Computed values

With PBE+D3(BJ), we obtain for CdTeMoO<sub>6</sub> (#113) (+2.4% biaxial strain in the (001) plane) a strain normal to the (001) plane of -1.702 %.
With PBE, we obtain for InGaBi2 (P4/mmm) (+1.5% biaxial strain in the (001) plane) a strain normal to the (001) plane of -1.726 %.
Calculations on Fe<sub>2</sub>Pt<sub>3</sub>Pd<sub>3</sub> (#99) (+1.6% biaxial strain in the (001) plane) with PBEsol yield a strain normal to the (001) plane of -2.002 %.
With PBEsol, we obtain for NaLiFe<sub>2</sub>P<sub>2</sub> (#99) (+0.5% biaxial strain in the (001) plane) a strain normal to the (001) plane of -0.558 %.
Calculations on LaAgTi2O6 (P4/mmm) (+3.6% biaxial strain in the (001) plane) with PBE yield a strain normal to the (001) plane of -2.668 %.
With PBEsol, we obtain for WO<sub>3</sub> (#129) (-3% biaxial strain in the (001) plane) a strain normal to the (001) plane of 3.413 %.
Calculations on Hf<sub>2</sub>Zr<sub>3</sub>O<sub>10</sub> (#139) (+2% biaxial strain in the (001) plane) with PBE yield a strain normal to the (001) plane of -0.655 %.
With PBE, we obtain for ThCr2Si2-type PrCo2Si2 (I4/mmm) (+0.8% biaxial strain in the (001) plane) (remark: doubtful: the reference from which the result counts may be unsound) a strain normal to the (001) plane of -3.331 %.
With PBEsol, we obtain for CaGaN (#129) (+1.6% biaxial strain in the (001) plane) a strain normal to the (001) plane of -0.566 %.
Calculations on LiMnAs (#129) (+1% biaxial strain in the (001) plane) with PBEsol yield a strain normal to the (001) plane of -0.670 %.
Calculations on HfZrSi<sub>2</sub>O<sub>8</sub> (#119) (-4.5% biaxial strain in the (001) plane) with PBEsol yield a strain normal to the (001) plane of 3.597 %.
Calculations on PbZrO<sub>3</sub> (#99) (+0.75% biaxial strain in the (001) plane) with PBEsol yield a strain normal to the (001) plane of -0.743 %.
With PBEsol, we obtain for Al4PSbAs2 (I-4) (+0.8% biaxial strain in the (001) plane) a strain normal to the (001) plane of -0.830 %.
With PBEsol, we obtain for Sc<sub>2</sub>Pd<sub>3</sub>Al<sub>3</sub> (#115) (+0.75% biaxial strain in the (001) plane) a strain normal to the (001) plane of -0.904 %.
With PBEsol, we obtain for TiNbC<sub>2</sub> (#123) (+4.5% biaxial strain in the (001) plane) a strain normal to the (001) plane of -1.690 %.
Calculations on TiPd<sub>2</sub>Zn (#123) (+2% biaxial strain in the (001) plane) with PBEsol yield a strain normal to the (001) plane of -1.624 %.
Calculations on Li<sub>3</sub>Co<sub>4</sub>O<sub>4</sub>F<sub>3</sub> (#139) (-2% biaxial strain in the (001) plane) with PBE yield a strain normal to the (001) plane of 3.572 %.
Calculations on CaSn<sub>2</sub>ZnO<sub>4</sub> (#107) (+2% biaxial strain in the (001) plane) with PBE+D3(BJ) yield a strain normal to the (001) plane of -3.152 %.
Calculations on LiOH (#129) (+1% biaxial strain in the (001) plane) with PBE+D3(BJ) yield a strain normal to the (001) plane of -1.187 %.
With PBEsol, we obtain for ZrVSiGe (#25) (+2.4% biaxial strain in the (001) plane) a strain normal to the (001) plane of -3.347 %.
With PBE, we obtain for Zn<sub>2</sub>STe (#115) (-3% biaxial strain in the (001) plane) a strain normal to the (001) plane of 3.252 %.
Calculations on MgHgS<sub>2</sub> (#115) (-2.4% biaxial strain in the (001) plane) with PBEsol yield a strain normal to the (001) plane of 3.720 %.
Calculations on Cu<sub>4</sub>SbAs (#99) (+0.75% biaxial strain in the (001) plane) with PBE (remark: doubtful) yield a strain normal to the (001) plane of -0.639 %.
Calculations on HgZn2Sn3P6 (P-4m2) (-3% biaxial strain in the (001) plane) with PBE yield a strain normal to the (001) plane of 2.910 %.
Calculations on Sc<sub>2</sub>AsPO<sub>8</sub> (#119) (-1.5% biaxial strain in the (001) plane) with r2SCAN yield a strain normal to the (001) plane of 0.972 %.
Calculations on Pb3ZrTi2O9 (P4mm) (-1% biaxial strain in the (001) plane) with PBEsol yield a strain normal to the (001) plane of 2.158 %.
With PBEsol, we obtain for Sc<sub>2</sub>Te<sub>3</sub> (#15) (+3% biaxial strain in the (001) plane) a strain normal to the (001) plane of -1.876 %.
With PBE, we obtain for Zn<sub>2</sub>SiO<sub>4</sub> (#122) (-2% biaxial strain in the (001) plane) a strain normal to the (001) plane of 2.676 %.
With r2SCAN, we obtain for TaNbO<sub>5</sub> (#10) (+2.4% biaxial strain in the (001) plane) a strain normal to the (001) plane of 0.159 %.
Calculations on Ba<sub>2</sub>Mn<sub>2</sub>Sb<sub>3</sub>Bi (#107) (+3% biaxial strain in the (001) plane) with PBE yield a strain normal to the (001) plane of -2.677 %.
Calculations on ordered Ba0.5Sr0.5HfO3 (P4/mmm) (+3% (001) biaxial strain) with r2SCAN yield a strain normal to the (001) plane of -1.299 %.
Calculations on AgO (#131) (-0.8% biaxial strain in the (001) plane) with PBEsol yield a strain normal to the (001) plane of 0.852 %.